Simulation summary

crystal, case, theory, remark, electron affinity [eV]
BN, "isolated sheet, double layer, interlayer rotation 180°, N at the B top site", hybrid DFT (HSE06), "doubtful: the step to a band edge, which was taken from another method's bands, may not hold here", 0.84
InGaTe2, "isolated sheet, 180°-twisted bilayer with Te in the hollow position", PBE+D3(BJ), doubtful, 4.23
InGaSe2, "isolated sheet, bilayer, parallel stacking, Se over In", PBE0@PBE, doubtful, 4.13
SnS2, "sheet, two layers, turned 180°, S over a deeper S", DFT (LDA), -, 5.49
BiSbSe3, "sheet, two layers, turned 180°, Se over Sb", MS2, doubtful, 4.94
InS, isolated sheet, HSE06@PBE, -, 4.23
MoTe2, "isolated sheet, parallel-stacked bilayer, Te on top of Te", DFT (LDA), -, 4.03
SnBiSbTe4, isolated sheet, PW91, -, 4.09
WSeTe, "isolated sheet, 180°-twisted bilayer with Te in the hollow position", rev-vdW-DF2, doubtful, 4.64
HfSe2, "isolated sheet, two stacked monolayers, same orientation, selenium above deeper-lying selenium", PBE+D3(BJ), -, 5.03
GaTe, "sheet, two layers, turned 180°, Te over a hollow", PBE+D3(BJ), -, 3.94
BiSbTe3, isolated sheet, hybrid DFT (HSE06), doubtful, 4.15